DFT results

Within rev-vdW-DF2, Pd in place of one Cu atom 3.5 Å below the Al-terminated θ-CuAl2(001) surface is found to have a height of Pd above the clean surface's top atoms of -3.39 Å, a displacement of Pd from the lattice site of 0.07 Å, a distance from Pd to the nearest Cu of 2.54 Å, a distance from Pd to the nearest Al of 2.57 Å, a Bader charge of Pd of -2.74 e and a largest displacement of a host atom of 0.21 Å.
Within rev-vdW-DF2, Pd substituting for one Ni atom in the outermost layer of the ferromagnetic Ni(100) surface is found to have a height of Pd above the clean surface's top atoms of 0.25 Å, a displacement of Pd from the lattice site of 0.25 Å, a distance from Pd to the nearest Ni of 2.53 Å, a Bader charge of Pd of -0.27 e, a change in the slab's magnetic moment of -0.3 μB and a largest displacement of a host atom of 0.05 Å.
Within rev-vdW-DF2, one palladium atom incorporated in delta-phase Ni2Si at the silicon lattice site 0.6 Å below the (100) surface terminated by nickel (crystal axes b, a, c in order of increasing length) is found to have a height of Pd above the clean surface's top atoms of -0.80 Å, a displacement of Pd from the lattice site of 0.21 Å, a distance from Pd to the nearest Ni of 2.39 Å, a Bader charge of Pd of -0.33 e and a largest displacement of a host atom of 0.19 Å.
Within rev-vdW-DF2, Pd_Cu in the outermost atomic layer of Cu(111) is found to have a height of Pd above the clean surface's top atoms of 0.09 Å, a displacement of Pd from the lattice site of 0.09 Å, a distance from Pd to the nearest Cu of 2.58 Å, a Bader charge of Pd of -0.36 e and a largest displacement of a host atom of 0.04 Å.
one Pd atom filling a single Nb vacancy 0.7 Å beneath the Si-terminated (10-12) facet of NbSi2 was studied in rev-vdW-DF2, where its height of Pd above the clean surface's top atoms equals -0.99 Å, its displacement of Pd from the lattice site equals 0.24 Å, its distance from Pd to the nearest Si equals 2.43 Å, its Bader charge of Pd equals -0.66 e and its largest displacement of a host atom equals 0.78 Å.